Simulation summary

Calculations on the band of the scissor of NH2 bonded to Hf and Si (one mode per cell) at the reacting site after the step N-H* + Hf(NMe2)4 → N-Hf(NMe2)3* + HNMe2 on β-Si3N4(0001) functionalized with NH2 at 6.0/nm² and NH at 6.0/nm² (slab model with a cell area of 1.5 nm²) with PBEsol (remark: such values missed their lab check in r2SCAN+rVV10; the product may have lower forms) yield a harmonic wavenumber of 1507 cm-1. Calculations on the band of the antisymmetric Si-Cl stretch of Cl bonded to Si (mixed with the skeletal bend at Si bonded to C, two Cl and O; one mode per cell) at the reacting site after the step O-H* + Si(nPr)Cl3 → O-Si(nPr)Cl2* + HCl on amorphous SiO2 with 4.1 OH per nm² (1.5 nm² cell) with r2SCAN+rVV10 (remark: such values missed their lab check in r2SCAN+rVV10; one small patch, and a learned potential made the glass; the product may have lower forms) yield a harmonic wavenumber of 563 cm-1 and a harmonic wavenumber with D in place of H of 561 cm-1. With ωB97X-D3(BJ), we obtain for gaseous CI2 (name: diiodomethylene) a harmonic wavenumber (mode 1 of 3 in ascending order) of 132 cm-1, a harmonic wavenumber (mode 2 of 3 in ascending order) of 514 cm-1 and a harmonic wavenumber (mode 3 of 3 in ascending order) of 669 cm-1. With PBEsol at r2SCAN's lattice, we obtain for N on C's site next to interstitial O in 4H-SiC [P63mc] (4H polytype, charge -1, Cs symmetry, local vibrational mode: the 2nd highest of 2 found about its light atoms, mostly of atoms other than the defect's O and N, in a phonon gap) (remark: its lab check passed, but had no case like this; further local modes may be missing) a harmonic wavenumber of 652 cm-1. Calculations on a gain peak (mostly the C-O stretch of CO bonded to Mo; the higher in wavenumber of 2 such) in the infrared difference spectrum (after less before, reacting groups only, field normal to the surface, 20 cm-1 line width) of the step Mo(CO)6 → Mo(CO)5* + CO on hydroxylated m-HfO2(-111) with 2.3 terminal and 2.3 bridging OH groups per nm² (slab model with a cell area of 1.3 nm²) with r2SCAN+rVV10 (remark: such values missed their lab check in r2SCAN+rVV10; the product may have lower forms) yield a harmonic wavenumber of 2131 cm-1. Calculations on gaseous GeHI2 (name: diiodogermyl radical) with ωB97X-D3(BJ) yield a harmonic wavenumber (mode 1 of 6 in ascending order) of 70 cm-1, a harmonic wavenumber (mode 2 of 6 in ascending order) of 245 cm-1, a harmonic wavenumber (mode 3 of 6 in ascending order) of 286 cm-1, a harmonic wavenumber (mode 4 of 6 in ascending order) of 531 cm-1, a harmonic wavenumber (mode 5 of 6 in ascending order) of 643 cm-1 and a harmonic wavenumber (mode 6 of 6 in ascending order) of 2085 cm-1. With PBEsol, we obtain for the band of the Al-F stretch of F bonded to Al (mixed with the motion of the slab's own bonds; the higher in wavenumber of 2 such; one mode per cell) on fluorinated α-Al2O3(1-102), with 8.2 terminal F and 8.2 bridging F per nm² (1.2 nm² cell) (remark: such values missed their lab check in r2SCAN+rVV10) a harmonic wavenumber of 920 cm-1. Calculations on the (Al_Ga + H_i) complex in gallium nitride (GaN) (charge -1, Cs symmetry, local vibrational mode: the 2nd highest of 6) with r2SCAN yield a harmonic wavenumber of 1486 cm-1 and a harmonic wavenumber (D in place of the defect's H) of 1075 cm-1. With r2SCAN, we obtain for the (Sc_Hf + H_i) complex in HZO (HfZrO4) [Pc, #7] (polar orthorhombic phase, Hf and Zr in alternate (001) planes, charge +1, C1 symmetry, local vibrational mode: the highest of 3, mainly a stretch of O-H) a harmonic wavenumber of 3506 cm-1, a harmonic wavenumber (D in place of the defect's H) of 2550 cm-1 and a harmonic wavenumber (¹⁸O in place of ¹⁶O at an O 0.98 Å from the defect's H) of 3495 cm-1. Calculations on the (V_Ga + H_i) complex in β-gallium(III) oxide [C2/m, #12] (charge -1, at a 4-fold site of Ga, Cs symmetry, local vibrational mode: the highest of 2, mainly a stretch of O-H) with r2SCAN yield a harmonic wavenumber of 3577 cm-1, a harmonic wavenumber (D in place of the defect's H) of 2604 cm-1 and a harmonic wavenumber (¹⁸O in place of ¹⁶O at an O 0.97 Å from the defect's H) of 3565 cm-1. With ωB97X-D3(BJ), we obtain for gaseous Bi(OH) (name: hydroxobismuth) a harmonic wavenumber (mode 1 of 3 in ascending order) of 570 cm-1, a harmonic wavenumber (mode 2 of 3 in ascending order) of 788 cm-1 and a harmonic wavenumber (mode 3 of 3 in ascending order) of 3882 cm-1. Calculations on the N_O defect in cubic yttria (charge -1, C1 symmetry, local vibrational mode: the only one) with HSE06 at r2SCAN's lattice (remark: its lab check passed, but had no case like this) yield a harmonic wavenumber of 657 cm-1. With PBEsol, we obtain for the band of the Si-H stretch of SiH bonded to Ge and two Si (mixed with the Si-H stretch of SiH bonded to two Ge and Si; one mode per cell) on H-passivated Si0.5Ge0.5(100)-2×1 surface with one H atom per dimer atom (slab model with a cell area of 1.2 nm²) (remark: one random arrangement of the alloy) a harmonic wavenumber of 2092 cm-1. Calculations on interstitial N in bixbyite In2O3 [Ia-3] (charge 0, C1 symmetry, local vibrational mode: the 3rd highest of 3, in a phonon gap) with r2SCAN (remark: its lab check passed, but had no case like this) yield a harmonic wavenumber of 281 cm-1 and a harmonic wavenumber (¹⁵N in place of ¹⁴N at the defect's N) of 277 cm-1. Calculations on the H_i defect in gallium phosphide (GaP) (charge -1, C3v symmetry, local vibrational mode: the 2nd highest of 2, a bend or wag of H across its bond to Ga, 2-fold degenerate) with PBEsol at r2SCAN's lattice yield a harmonic wavenumber (64-site cell, one k-point) of 793 cm-1. Calculations on the band of the Ge-Si stretch of SiH3 bonded to Ge (one mode per cell) at the reacting site after the step SiH3CH3(g) → SiH3* + CH3* (at neighbouring atoms of two dimers in one row (bare Ge and bare Ge)) on H/Si(001)-(2×1) (fully covered apart from the reacting sites) (slab model with a cell area of 2.4 nm²) with r2SCAN+rVV10 (remark: the product may have lower forms) yield a harmonic wavenumber of 350 cm-1 and a harmonic wavenumber with D in place of H of 338 cm-1. With ωB97X-D3(BJ), we obtain for gaseous SiHClBr (name: bromochlorosilyl radical) a harmonic wavenumber (mode 1 of 6 in ascending order) of 150 cm-1, a harmonic wavenumber (mode 2 of 6 in ascending order) of 437 cm-1, a harmonic wavenumber (mode 3 of 6 in ascending order) of 568 cm-1, a harmonic wavenumber (mode 4 of 6 in ascending order) of 649 cm-1, a harmonic wavenumber (mode 5 of 6 in ascending order) of 749 cm-1 and a harmonic wavenumber (mode 6 of 6 in ascending order) of 2217 cm-1. With ωB97X-D3(BJ), we obtain for gaseous AlHBr2 (name: dibromohydridoaluminium) a harmonic wavenumber (mode 1 of 6 in ascending order) of 108 cm-1, a harmonic wavenumber (mode 2 of 6 in ascending order) of 377 cm-1, a harmonic wavenumber (mode 3 of 6 in ascending order) of 446 cm-1, a harmonic wavenumber (mode 4 of 6 in ascending order) of 494 cm-1, a harmonic wavenumber (mode 5 of 6 in ascending order) of 649 cm-1 and a harmonic wavenumber (mode 6 of 6 in ascending order) of 2032 cm-1. With PBEsol, we obtain for the (H_i + H_i) complex in 2H-molybdenum disulphide (2H polytype, at the measured lattice, charge 0, Ci symmetry, local vibrational mode: the 2nd highest of 4, mainly a rattling of the whole H2 molecule) a harmonic wavenumber of 658 cm-1. Calculations on interstitial H next to interstitial H in zinc-blende GaAs [F-43m] (charge 0, Cs but nearly D2d symmetry, local vibrational mode: the 2nd highest of 4, mainly a rattling of the whole H2 molecule) with RPBE at r2SCAN's lattice yield a harmonic wavenumber (64-site cell, one k-point) of 706 cm-1. Calculations on gaseous Nb(OH)⁺ (quartet, cation of: hydroxoniobium) with ωB97X-D3(BJ) yield a harmonic wavenumber (mode 1 of 4 in ascending order) of 354 cm-1, a harmonic wavenumber (mode 2 of 4 in ascending order) of 368 cm-1, a harmonic wavenumber (mode 3 of 4 in ascending order) of 837 cm-1 and a harmonic wavenumber (mode 4 of 4 in ascending order) of 3824 cm-1. With rev-vdW-DF2, we obtain for the band of the S-H stretch of SH2 bonded to Zn (mixed with the S-H stretch of SH bonded to Zn; the highest in wavenumber of 6 such; one mode per cell) on zinc-blende ZnS(110), with one H2S for each top Zn, a third of them split into SH and H (1.2 nm² cell) a harmonic wavenumber of 2540 cm-1. With ωB97X-D3(BJ), we obtain for gaseous GeH2F (name: fluorogermyl radical) a harmonic wavenumber (mode 1 of 6 in ascending order) of 634 cm-1, a harmonic wavenumber (mode 2 of 6 in ascending order) of 690 cm-1, a harmonic wavenumber (mode 3 of 6 in ascending order) of 724 cm-1, a harmonic wavenumber (mode 4 of 6 in ascending order) of 844 cm-1, a harmonic wavenumber (mode 5 of 6 in ascending order) of 2092 cm-1 and a harmonic wavenumber (mode 6 of 6 in ascending order) of 2137 cm-1. Calculations on gaseous GeI3 (name: triiodogermyl radical) with ωB97X-D3(BJ) yield a harmonic wavenumber (mode 1 of 6 in ascending order) of 61 cm-1, a harmonic wavenumber (mode 2 of 6 in ascending order) of 62 cm-1, a harmonic wavenumber (mode 3 of 6 in ascending order) of 91 cm-1, a harmonic wavenumber (mode 4 of 6 in ascending order) of 211 cm-1, a harmonic wavenumber (mode 5 of 6 in ascending order) of 284 cm-1 and a harmonic wavenumber (mode 6 of 6 in ascending order) of 284 cm-1.